Relaxed structures from a DFT study of Zn at the coincidence interface of Cu(001) with TiN(001)

They can include metastable forms and reference structures, such as a clean host or a free molecule. Learned potentials proposed many of the starting structures, and made any amorphous part.

A periodic cell (Cu104N36Ti36Zn), relaxed in r2SCAN with the first 31 atoms held:
177
Lattice="-7.5849 5.0566 0 -5.0566 -7.5849 0 3.7924 -2.5283 23.6599" pbc="T T T"
Ti -2.956 -7.203 19.231
Ti -5.434 -5.484 19.231
N -3.381 -5.057 19.236
Ti -1.305 -4.626 19.229
Ti -8.009 -3.838 19.235
Ti -3.754 -2.96 19.229
N -1.678 -2.529 19.236
Ti 0.374 -2.102 19.231
N 2.525 -1.682 19.234
Ti -2.104 -0.383 19.231
N -0.001 -0.001 19.191
Ti -4.635 1.309 19.235
N -2.529 1.681 19.234
N -0.866 -6.723 19.313
N 0.861 -4.191 19.315
N -5.921 -3.395 19.315
Ti -6.322 -1.265 19.269
N -4.193 -0.863 19.313
Cu -1.182 -6.408 21.412
Cu 1.172 -3.877 21.412
Cu -6.232 -3.709 21.412
Cu -3.877 -1.178 21.412
Cu -6.346 -6.317 21.674
Cu -3.788 -6.297 21.678
Cu -1.272 -1.289 21.678
Cu 1.286 -1.269 21.674
Cu -1.25 -8.886 21.751
Cu -3.756 -3.778 21.751
Cu -1.303 -3.808 21.751
Cu -3.809 1.3 21.751
Cu -6.322 -1.265 21.855
Cu -5.068 -6.327 1.545
Cu -10.117 -3.798 1.536
Cu -7.592 -3.789 1.536
Cu -5.053 1.258 1.536
Cu -2.528 1.268 1.536
Cu -7.578 3.796 1.545
Cu -5.05 -3.802 1.56
Cu -2.53 -3.794 1.556
Cu -10.103 -1.257 1.562
Cu -7.586 -1.277 1.552
Cu -5.059 -1.253 1.553
Cu -2.542 -1.274 1.562
Cu -7.594 1.272 1.56
Cu -6.33 -5.057 3.322
Cu -3.794 -5.062 3.346
Cu -11.373 -2.527 3.332
Cu -8.858 -2.542 3.342
Cu -6.323 -2.533 3.336
Cu -1.266 -2.525 3.346
Cu -6.322 0.002 3.336
Cu -3.787 0.011 3.342
Cu -1.272 -0.003 3.332
Cu -6.315 2.526 3.322
Cu -3.794 2.527 3.323
Cu -3.797 -2.527 3.351
Cu -8.847 -0.004 3.351
Cu -5.077 -6.318 5.102
Cu -10.113 -3.824 5.131
Cu -7.592 -3.817 5.122
Cu -5.082 -3.806 5.12
Cu -2.529 -3.794 5.124
Cu -10.127 -1.283 5.137
Cu -7.583 -1.278 5.112
Cu -5.062 -1.254 5.112
Cu 0.018 -1.269 5.103
Cu -2.518 -1.248 5.137
Cu -7.563 1.275 5.12
Cu -5.053 1.286 5.122
Cu -2.531 1.293 5.131
Cu -3.825 -7.657 6.889
Cu -3.869 -5.092 6.897
Cu -8.844 -2.583 6.872
Cu -6.326 -2.55 6.897
Cu -3.814 -2.534 6.862
Cu -1.188 -2.495 6.897
Cu -8.831 0.003 6.864
Cu -6.319 0.019 6.896
Cu -3.8 0.051 6.871
Cu -1.235 0.07 6.889
Cu -6.369 -5.053 6.999
Cu -6.274 2.522 7
Cu -3.794 2.527 7.026
Cu -2.556 -6.464 8.489
Cu -2.502 -1.124 8.488
Zn -2.53 -3.792 8.552
Cu -5.061 -1.364 8.628
Cu -7.583 -1.168 8.63
Cu -7.612 -3.671 8.717
Cu -5.031 1.138 8.717
Cu -5.111 -6.345 8.772
Cu -5.064 -3.859 8.829
Cu 0.052 -1.242 8.773
Cu -7.579 1.328 8.83
Cu -10.036 -4.038 9.208
Cu -2.607 1.505 9.206
Cu -3.378 -5.188 10.275
Cu -1.678 -2.4 10.276
Cu -6.345 -2.481 10.436
Cu -8.909 -2.017 10.395
Cu -3.734 -0.518 10.394
Cu -6.296 -0.05 10.437
Cu -3.79 -7.523 10.568
Cu -1.27 -0.064 10.569
Cu -5.703 -5.228 10.962
Cu -1.084 -4.644 10.987
Cu -3.972 -2.946 10.988
Cu 0.647 -2.361 10.962
Cu -8.021 -4.154 11.06
Cu -4.618 1.621 11.059
N -2.963 -7.172 12.973
N -5.489 -5.47 12.983
Ti -3.364 -5.099 12.954
N -1.254 -4.644 12.985
Ti -10.125 -4.137 12.999
N -8.016 -3.794 13.017
Ti -5.914 -3.347 13.019
N -3.802 -2.946 12.986
Ti -1.692 -2.489 12.954
N 0.433 -2.12 12.982
Ti -8.376 -1.681 12.979
N -6.321 -1.267 13.017
Ti -4.265 -0.851 12.979
N -2.092 -0.418 12.974
Ti 0 -0.001 12.989
Ti -6.727 0.816 13.02
N -4.624 1.26 13.017
Ti -2.516 1.606 13
N -3.37 -5.058 15.015
N -1.688 -2.53 15.015
N -8.426 -1.684 15.049
N -4.217 -0.847 15.049
N -0.001 -0.002 15.023
N -2.527 1.681 15.034
N -5.06 3.373 15.034
Ti -2.941 -7.154 15.082
Ti -5.476 -5.473 15.065
Ti -1.273 -4.633 15.066
Ti -8.012 -3.801 15.07
N -5.901 -3.373 15.059
Ti -3.787 -2.955 15.067
Ti 0.419 -2.113 15.064
Ti -6.321 -1.265 15.117
Ti -2.117 -0.433 15.082
N -6.742 0.842 15.06
Ti -4.632 1.27 15.071
Ti -2.534 -9.263 17.159
N -2.948 -7.164 17.192
Ti -0.838 -6.74 17.187
N -5.475 -5.477 17.185
Ti -3.366 -5.066 17.157
N -1.264 -4.634 17.188
Ti 0.842 -4.221 17.184
N -8.004 -3.792 17.198
Ti -5.9 -3.365 17.184
N -3.795 -2.951 17.189
Ti -1.693 -2.521 17.158
N 0.416 -2.109 17.184
N -6.322 -1.265 17.236
Ti -4.221 -0.846 17.187
N -2.111 -0.422 17.192
Ti -0.001 -0.001 17.154
N -4.639 1.264 17.197
Ti -2.524 1.675 17.158
Cu -2.513 -7.561 23.394
Cu 0.002 -7.611 23.431
Cu -2.508 -5.086 23.436
Cu -0.028 -5.061 23.431
Cu -7.552 -5.034 23.432
Cu -5.082 -5.042 23.394
Cu 2.492 -2.553 23.431
Cu -5.033 -2.526 23.431
Cu -2.553 -2.5 23.436
Cu 0.022 -2.544 23.394
Cu -5.062 0.024 23.432
Cu -2.547 -0.026 23.394
Cu -0.002 -0.001 23.418

A periodic cell (Cu104N36Ti36Zn), relaxed in r2SCAN with the first 31 atoms held:
177
Lattice="-7.5849 5.0566 0 -5.0566 -7.5849 0 3.7924 -2.5283 23.6599" pbc="T T T"
Ti -2.956 -7.203 19.231
Ti -5.434 -5.484 19.231
N -3.381 -5.057 19.236
Ti -1.305 -4.626 19.229
Ti -8.009 -3.838 19.235
Ti -3.754 -2.96 19.229
N -1.678 -2.529 19.236
Ti 0.374 -2.102 19.231
N 2.525 -1.682 19.234
Ti -2.104 -0.383 19.231
N -0.001 -0.001 19.191
Ti -4.635 1.309 19.235
N -2.529 1.681 19.234
N -0.866 -6.723 19.313
N 0.861 -4.191 19.315
N -5.921 -3.395 19.315
Ti -6.322 -1.265 19.269
N -4.193 -0.863 19.313
Cu -1.182 -6.408 21.412
Cu 1.172 -3.877 21.412
Cu -6.232 -3.709 21.412
Cu -3.877 -1.178 21.412
Cu -6.346 -6.317 21.674
Cu -3.788 -6.297 21.678
Cu -1.272 -1.289 21.678
Cu 1.286 -1.269 21.674
Cu -1.25 -8.886 21.751
Cu -3.756 -3.778 21.751
Cu -1.303 -3.808 21.751
Cu -3.809 1.3 21.751
Cu -6.322 -1.265 21.855
Cu -5.062 -6.331 1.543
Cu -10.111 -3.803 1.536
Cu -7.586 -3.793 1.536
Cu -5.048 1.254 1.536
Cu -2.523 1.264 1.536
Cu -7.572 3.792 1.543
Cu -5.046 -3.806 1.56
Cu -2.525 -3.798 1.555
Cu -10.096 -1.262 1.56
Cu -7.58 -1.281 1.551
Cu -5.053 -1.258 1.552
Cu -2.537 -1.277 1.561
Cu -7.587 1.267 1.561
Cu -6.323 -5.064 3.322
Cu -3.786 -5.07 3.342
Cu -11.365 -2.533 3.33
Cu -8.848 -2.547 3.342
Cu -6.315 -2.537 3.336
Cu -3.79 -2.533 3.349
Cu -1.257 -2.53 3.343
Cu -8.837 -0.009 3.348
Cu -6.313 -0.006 3.337
Cu -3.781 0.004 3.341
Cu -1.263 -0.01 3.33
Cu -6.306 2.521 3.322
Cu -3.786 2.521 3.323
Cu -5.066 -6.329 5.102
Cu -10.105 -3.828 5.13
Cu -7.582 -3.824 5.12
Cu -5.071 -3.816 5.113
Cu -2.518 -3.802 5.117
Cu -10.115 -1.288 5.133
Cu -7.575 -1.282 5.119
Cu -5.048 -1.265 5.117
Cu -2.508 -1.257 5.133
Cu 0.029 -1.274 5.104
Cu -7.552 1.268 5.116
Cu -5.043 1.277 5.121
Cu -2.519 1.28 5.13
Cu -3.807 -7.657 6.896
Cu -3.85 -5.096 6.884
Cu -8.839 -2.59 6.873
Cu -6.31 -2.568 6.889
Cu -3.792 -2.559 6.861
Cu -1.184 -2.509 6.883
Cu -8.828 0.009 6.865
Cu -6.304 0.014 6.895
Cu -3.783 0.038 6.874
Cu -1.223 0.055 6.895
Cu -6.353 -5.072 6.99
Cu -6.267 2.519 6.997
Cu -3.783 2.516 7.006
Cu -2.537 -6.437 8.489
Cu -2.519 -3.8 8.535
Cu -2.491 -1.167 8.478
Cu -5.033 -1.383 8.62
Cu -7.57 -1.197 8.598
Cu -7.605 -3.711 8.696
Cu -5.016 1.148 8.702
Cu -5.085 -6.351 8.767
Cu -5.022 -3.873 8.799
Cu 0.065 -1.255 8.766
Cu -7.604 1.318 8.804
Cu -10.032 -4.03 9.201
Cu -2.588 1.473 9.19
Cu -3.361 -5.16 10.268
Cu -1.688 -2.429 10.267
Cu -6.336 -2.558 10.396
Cu -8.881 -2.022 10.382
Cu -3.695 -0.519 10.39
Zn -6.294 -0.093 10.416
Cu -1.233 -0.089 10.549
Cu -3.761 -7.504 10.574
Cu -5.696 -5.233 10.951
Cu -1.072 -4.652 10.994
Cu -3.978 -2.934 10.984
Cu 0.636 -2.332 10.965
Cu -8.034 -4.175 11.05
Cu -4.631 1.602 11.064
N -2.966 -7.168 12.972
N -5.491 -5.469 12.979
Ti -3.369 -5.094 12.953
N -1.259 -4.64 12.985
Ti -10.127 -4.136 13
N -8.02 -3.792 13.012
Ti -5.919 -3.344 13.014
N -3.805 -2.943 12.982
Ti -1.697 -2.482 12.951
N 0.429 -2.117 12.984
Ti -8.383 -1.682 12.981
N -6.324 -1.262 13.023
Ti -4.264 -0.847 12.985
N -2.096 -0.416 12.98
Ti -0.003 0.003 12.991
Ti -6.733 0.827 13.04
N -4.628 1.266 13.023
Ti -2.516 1.607 13.001
N -3.373 -5.056 15.015
N -10.118 -4.209 15.035
N -1.691 -2.528 15.016
N -8.429 -1.683 15.05
N -0.002 0 15.025
N -2.528 1.683 15.035
Ti -2.943 -7.151 15.083
Ti -5.477 -5.471 15.064
Ti -1.278 -4.632 15.065
Ti -8.012 -3.799 15.07
N -5.902 -3.372 15.058
Ti -3.789 -2.954 15.064
Ti 0.415 -2.108 15.067
Ti -6.324 -1.264 15.115
N -4.219 -0.845 15.051
Ti -2.119 -0.431 15.085
N -6.746 0.844 15.07
Ti -4.632 1.273 15.074
Ti -2.534 -9.262 17.16
N -2.949 -7.164 17.192
Ti -0.839 -6.739 17.188
N -5.476 -5.476 17.184
Ti -3.368 -5.065 17.158
N -1.266 -4.634 17.188
Ti 0.84 -4.221 17.185
N -8.005 -3.791 17.197
Ti -5.901 -3.365 17.185
N -3.796 -2.951 17.188
Ti -1.694 -2.52 17.159
N 0.415 -2.108 17.185
N -6.323 -1.265 17.236
Ti -4.222 -0.846 17.189
N -2.112 -0.421 17.193
Ti -0.002 0 17.155
N -4.64 1.264 17.198
Ti -2.525 1.677 17.159
Cu -2.511 -7.563 23.393
Cu 0.005 -7.614 23.431
Cu -2.505 -5.089 23.435
Cu -0.025 -5.063 23.431
Cu -7.549 -5.037 23.431
Cu -5.079 -5.045 23.394
Cu 2.494 -2.555 23.431
Cu -5.03 -2.527 23.431
Cu -2.549 -2.503 23.436
Cu 0.025 -2.546 23.394
Cu -5.058 0.021 23.432
Cu -2.544 -0.028 23.393
Cu 0.001 -0.003 23.418

A periodic cell (Cu104N36Ti36Zn), relaxed in r2SCAN with the first 31 atoms held:
177
Lattice="-7.5849 5.0566 0 -5.0566 -7.5849 0 3.7924 -2.5283 23.6599" pbc="T T T"
Ti -2.956 -7.203 19.231
Ti -5.434 -5.484 19.231
N -3.381 -5.057 19.236
Ti -1.305 -4.626 19.229
Ti -8.009 -3.838 19.235
Ti -3.754 -2.96 19.229
N -1.678 -2.529 19.236
Ti 0.374 -2.102 19.231
N 2.525 -1.682 19.234
Ti -2.104 -0.383 19.231
N -0.001 -0.001 19.191
Ti -4.635 1.309 19.235
N -2.529 1.681 19.234
N -0.866 -6.723 19.313
N 0.861 -4.191 19.315
N -5.921 -3.395 19.315
Ti -6.322 -1.265 19.269
N -4.193 -0.863 19.313
Cu -1.182 -6.408 21.412
Cu 1.172 -3.877 21.412
Cu -6.232 -3.709 21.412
Cu -3.877 -1.178 21.412
Cu -6.346 -6.317 21.674
Cu -3.788 -6.297 21.678
Cu -1.272 -1.289 21.678
Cu 1.286 -1.269 21.674
Cu -1.25 -8.886 21.751
Cu -3.756 -3.778 21.751
Cu -1.303 -3.808 21.751
Cu -3.809 1.3 21.751
Cu -6.322 -1.265 21.855
Cu -5.068 -6.326 1.544
Cu -10.118 -3.798 1.535
Cu -7.592 -3.788 1.534
Cu -7.586 -1.276 1.55
Cu -5.053 1.259 1.535
Cu -2.529 1.269 1.535
Cu -7.578 3.797 1.543
Cu -5.05 -3.801 1.559
Cu -2.53 -3.792 1.554
Cu -10.103 -1.256 1.56
Cu -5.059 -1.252 1.552
Cu -2.542 -1.273 1.56
Cu -7.594 1.273 1.559
Cu -6.331 -5.056 3.319
Cu -3.794 -5.06 3.343
Cu -11.374 -2.526 3.33
Cu -8.857 -2.54 3.337
Cu -6.323 -2.531 3.332
Cu -3.796 -2.525 3.349
Cu -1.266 -2.522 3.345
Cu -8.847 -0.001 3.347
Cu -6.322 0.003 3.334
Cu -3.787 0.012 3.342
Cu -1.273 -0.004 3.331
Cu -6.316 2.529 3.32
Cu -3.794 2.528 3.321
Cu -5.078 -6.317 5.096
Cu -10.112 -3.819 5.127
Cu -7.593 -3.814 5.118
Cu -5.083 -3.803 5.113
Cu -2.53 -3.791 5.122
Cu -10.125 -1.28 5.131
Cu -7.585 -1.275 5.109
Cu -5.06 -1.255 5.111
Cu 0.017 -1.267 5.105
Cu -2.519 -1.247 5.141
Cu -7.565 1.278 5.115
Cu -5.055 1.29 5.116
Cu -2.53 1.295 5.129
Cu -3.817 -7.647 6.886
Cu -3.871 -5.09 6.88
Cu -8.845 -2.581 6.874
Cu -6.329 -2.547 6.89
Cu -3.814 -2.544 6.864
Cu -1.193 -2.499 6.894
Cu -8.834 0.007 6.856
Cu -6.32 0.021 6.887
Cu -3.807 0.059 6.864
Cu -1.233 0.076 6.889
Cu -8.847 -5.053 7.023
Cu -6.366 -5.047 6.994
Cu -6.272 2.527 6.989
Cu -2.551 -6.437 8.483
Cu -2.535 -3.816 8.506
Cu -2.517 -1.132 8.463
Cu -5.068 -1.356 8.615
Cu -7.587 -1.167 8.623
Cu -7.6 -3.673 8.716
Cu -5.039 1.15 8.71
Cu -5.102 -6.329 8.761
Cu -5.042 -3.844 8.818
Cu 0.066 -1.236 8.753
Cu -7.589 1.315 8.8
Cu -10.031 -4.027 9.204
Cu -2.611 1.503 9.194
Zn -1.69 -2.428 10.231
Cu -3.369 -5.16 10.262
Cu -6.343 -2.476 10.431
Cu -8.908 -2.017 10.388
Cu -3.741 -0.506 10.379
Cu -6.296 -0.042 10.427
Cu -1.262 -0.062 10.543
Cu -3.789 -7.504 10.561
Cu -5.695 -5.225 10.955
Cu -1.076 -4.656 10.987
Cu -3.983 -2.936 10.996
Cu 0.644 -2.349 10.962
Cu -8.017 -4.151 11.058
Cu -4.621 1.628 11.055
N -2.963 -7.171 12.974
N -5.489 -5.472 12.98
Ti -3.368 -5.103 12.956
N -1.255 -4.642 12.983
Ti -10.125 -4.136 13.001
N -8.016 -3.794 13.016
Ti -5.916 -3.347 13.022
N -3.802 -2.948 12.988
Ti -1.688 -2.494 12.983
N 0.433 -2.12 12.984
Ti -8.378 -1.682 12.982
N -6.321 -1.267 13.018
Ti -4.265 -0.849 12.982
N -2.094 -0.421 12.977
Ti -0.002 -0.002 12.99
Ti -6.725 0.813 13.021
N -4.625 1.26 13.015
Ti -2.515 1.603 13
N -3.371 -5.059 15.016
N -1.687 -2.532 15.027
N -0.001 -0.003 15.025
N -2.527 1.68 15.035
N -5.059 3.372 15.035
Ti -2.942 -7.154 15.084
Ti -5.476 -5.475 15.066
Ti -1.272 -4.638 15.068
Ti -8.012 -3.801 15.071
N -5.901 -3.375 15.061
Ti -3.789 -2.956 15.066
Ti 0.422 -2.113 15.067
N -8.426 -1.686 15.051
Ti -6.321 -1.265 15.118
N -4.217 -0.848 15.05
Ti -2.118 -0.432 15.084
N -6.742 0.841 15.061
Ti -4.631 1.269 15.072
Ti -2.533 -9.264 17.159
N -2.948 -7.165 17.193
Ti -0.838 -6.741 17.188
N -5.475 -5.477 17.185
Ti -3.366 -5.066 17.158
N -1.264 -4.635 17.189
Ti 0.842 -4.222 17.184
N -8.004 -3.793 17.198
Ti -5.901 -3.366 17.184
N -3.795 -2.952 17.19
Ti -1.693 -2.521 17.157
N 0.417 -2.11 17.185
N -6.322 -1.266 17.237
Ti -4.22 -0.847 17.188
N -2.111 -0.422 17.194
Ti -0.001 -0.002 17.156
N -4.639 1.263 17.198
Ti -2.525 1.675 17.158
Cu -2.514 -7.56 23.393
Cu 0.002 -7.61 23.431
Cu -2.507 -5.086 23.435
Cu -0.028 -5.061 23.43
Cu -7.552 -5.034 23.431
Cu -5.082 -5.042 23.393
Cu 2.492 -2.552 23.43
Cu -5.033 -2.525 23.43
Cu -2.552 -2.499 23.435
Cu 0.022 -2.544 23.394
Cu -5.062 0.024 23.43
Cu -2.547 -0.026 23.393
Cu -0.002 0 23.417

A periodic cell (Cu104N36Ti36Zn), relaxed in r2SCAN with the first 31 atoms held:
177
Lattice="-7.5849 5.0566 0 -5.0566 -7.5849 0 3.7924 -2.5283 23.6599" pbc="T T T"
Ti -2.956 -7.203 19.231
Ti -5.434 -5.484 19.231
N -3.381 -5.057 19.236
Ti -1.305 -4.626 19.229
Ti -8.009 -3.838 19.235
Ti -3.754 -2.96 19.229
N -1.678 -2.529 19.236
Ti 0.374 -2.102 19.231
N 2.525 -1.682 19.234
Ti -2.104 -0.383 19.231
N -0.001 -0.001 19.191
Ti -4.635 1.309 19.235
N -2.529 1.681 19.234
N -0.866 -6.723 19.313
N 0.861 -4.191 19.315
N -5.921 -3.395 19.315
Ti -6.322 -1.265 19.269
N -4.193 -0.863 19.313
Cu -1.182 -6.408 21.412
Cu 1.172 -3.877 21.412
Cu -6.232 -3.709 21.412
Cu -3.877 -1.178 21.412
Cu -6.346 -6.317 21.674
Cu -3.788 -6.297 21.678
Cu -1.272 -1.289 21.678
Cu 1.286 -1.269 21.674
Cu -1.25 -8.886 21.751
Cu -3.756 -3.778 21.751
Cu -1.303 -3.808 21.751
Cu -3.809 1.3 21.751
Cu -6.322 -1.265 21.855
Cu -5.07 -6.327 1.543
Cu -10.119 -3.799 1.536
Cu -7.594 -3.789 1.535
Cu -5.056 1.259 1.536
Cu -2.531 1.268 1.535
Cu -7.58 3.796 1.544
Cu -5.053 -3.803 1.559
Cu -2.533 -3.794 1.554
Cu -10.105 -1.258 1.56
Cu -7.588 -1.277 1.55
Cu -5.062 -1.253 1.551
Cu -2.544 -1.273 1.56
Cu -7.596 1.271 1.56
Cu -6.334 -5.059 3.321
Cu -3.798 -5.066 3.343
Cu -11.377 -2.528 3.331
Cu -8.861 -2.541 3.34
Cu -6.328 -2.532 3.334
Cu -3.801 -2.527 3.346
Cu -1.268 -2.524 3.343
Cu -8.85 -0.004 3.348
Cu -6.325 0 3.335
Cu -3.791 0.011 3.34
Cu -1.275 -0.004 3.331
Cu -6.319 2.527 3.323
Cu -3.798 2.527 3.322
Cu -5.081 -6.321 5.104
Cu -10.117 -3.821 5.131
Cu -7.597 -3.816 5.118
Cu -5.085 -3.806 5.11
Cu -2.536 -3.795 5.115
Cu -10.131 -1.284 5.136
Cu -7.592 -1.277 5.115
Cu -5.064 -1.256 5.111
Cu 0.012 -1.266 5.107
Cu -2.525 -1.25 5.132
Cu -7.569 1.274 5.114
Cu -5.058 1.286 5.119
Cu -2.535 1.291 5.129
Cu -3.824 -7.646 6.896
Cu -3.869 -5.082 6.886
Cu -8.849 -2.589 6.882
Cu -6.328 -2.553 6.886
Cu -3.817 -2.548 6.861
Cu -1.211 -2.505 6.88
Cu -8.85 0.009 6.859
Cu -6.325 0.017 6.888
Cu -3.807 0.049 6.87
Cu -1.252 0.07 6.893
Cu -6.365 -5.052 6.988
Cu -6.284 2.525 6.989
Cu -3.791 2.523 7.019
Cu -2.553 -6.423 8.483
Cu -2.547 -3.792 8.538
Cu -2.525 -1.16 8.476
Cu -5.07 -1.357 8.613
Cu -7.586 -1.185 8.616
Cu -7.583 -3.689 8.716
Cu 0.016 -1.234 8.729
Cu -5.045 1.158 8.709
Cu -5.116 -6.328 8.761
Cu -5.042 -3.846 8.82
Cu -7.635 1.288 8.761
Cu -10.021 -3.984 9.127
Cu -2.617 1.487 9.191
Cu -3.373 -5.17 10.27
Cu -1.673 -2.421 10.256
Cu -6.337 -2.479 10.433
Cu -8.912 -2.016 10.388
Cu -3.738 -0.536 10.384
Cu -6.302 -0.044 10.416
Cu -3.804 -7.516 10.532
Cu -1.282 -0.071 10.562
Zn 0.723 -2.419 10.808
Cu -5.7 -5.232 10.954
Cu -1.084 -4.65 10.985
Cu -3.965 -2.944 10.985
Cu -8.016 -4.152 11.056
Cu -4.585 1.598 11.065
Ti -5.052 -7.583 12.994
N -2.959 -7.17 12.977
N -5.486 -5.471 12.98
Ti -3.363 -5.101 12.955
N -1.251 -4.644 12.981
Ti -10.125 -4.135 13.006
N -8.015 -3.794 13.014
Ti -5.911 -3.346 13.018
N -3.799 -2.946 12.982
Ti -1.69 -2.484 12.954
N 0.43 -2.117 12.987
Ti -8.376 -1.682 12.981
N -6.318 -1.266 13.018
Ti -4.26 -0.851 12.979
N -2.089 -0.418 12.976
Ti -6.722 0.811 13.029
N -4.62 1.259 13.021
Ti -2.509 1.605 13.004
N -3.368 -5.058 15.016
N -1.686 -2.531 15.017
N -4.215 -0.848 15.05
N 0.002 -0.001 15.026
N -2.524 1.681 15.036
N -5.057 3.372 15.038
Ti -2.938 -7.154 15.084
Ti -5.473 -5.472 15.066
Ti -1.272 -4.633 15.065
Ti -8.009 -3.8 15.07
N -5.898 -3.374 15.059
Ti -3.784 -2.955 15.064
Ti 0.419 -2.113 15.064
N -8.424 -1.684 15.05
Ti -6.32 -1.267 15.117
Ti -2.114 -0.434 15.084
N -6.74 0.84 15.065
Ti -4.628 1.268 15.072
Ti -2.534 -9.264 17.159
N -2.947 -7.165 17.193
Ti -0.836 -6.741 17.188
N -5.474 -5.477 17.185
Ti -3.366 -5.066 17.157
N -1.263 -4.635 17.188
Ti 0.842 -4.221 17.183
N -8.003 -3.793 17.197
Ti -5.899 -3.365 17.184
N -3.793 -2.952 17.188
Ti -1.692 -2.521 17.158
N 0.417 -2.11 17.188
N -6.321 -1.265 17.236
Ti -4.22 -0.848 17.189
N -2.11 -0.422 17.193
Ti 0 -0.002 17.154
N -4.638 1.263 17.198
Ti -2.524 1.676 17.158
Cu -2.515 -7.561 23.393
Cu 0.001 -7.611 23.431
Cu -2.509 -5.087 23.435
Cu -0.029 -5.061 23.43
Cu -7.553 -5.035 23.431
Cu -5.083 -5.043 23.393
Cu 2.491 -2.553 23.43
Cu -5.034 -2.526 23.431
Cu -2.554 -2.5 23.435
Cu 0.02 -2.544 23.394
Cu -5.063 0.023 23.431
Cu -2.548 -0.026 23.394
Cu -0.003 -0.001 23.417
